Simulation summary

r²SCAN gives a platinum interstitial defect in ferroelectric orthorhombic ZrO₂ (remark: the guest may have taken a host atom's site; this charge state isn't settled) a Bader charge of the Pt atom (defect charge -2) of -0.85 e.

HSE06 on r2SCAN geometries predicts that an O atom (bonded to 4 Zn; 3.42 Å from the defect) at an O vacancy (charge +2; the missing O was bonded to 2 Ga and 1 Zn; nearest metals Ga at 2.1 Å, Zn at 2.2 Å, Ga at 2.6 Å, Zn at 3.0 Å and In at 3.2 Å) in amorphous InGaZnO₄ (remark: such values missed their lab check; a learned potential made the glass) has a quadrupole coupling C_Q of ¹⁷O of 2.39 MHz.

HSE predicts that Al on Si's site next to interstitial F in alpha-quartz SiO2 in P3221 (charge -1, spin 1/2, about C1 symmetry, nucleus: Si with 4 O at 1.63 to 1.70 Å and 1 F at 1.75 Å, 1.7 Å from the atom with the most spin) (remark: the isotropic part lacks core polarization) has a principal ²⁹Si hyperfine value (smallest in size) of 26.7 MHz, a principal ²⁹Si hyperfine value (middle in size) of 30.3 MHz and a principal ²⁹Si hyperfine value (largest in size) of 30.6 MHz.

r2SCAN on r2SCAN+rVV10 geometries gives an N atom (bonded to 2 H, and to Ti of the surface) of intact adsorbed NH2 on fully oxygen-covered TiN(111), with the O adatoms extending the N sublattice and a third of them carrying H (θ = 1.08 nm⁻²) (remark: an idealized termination; at best metastable, as a reacted form is lower; a bond of the surface opens) a Bader charge of N (ground state) of -1.34 e.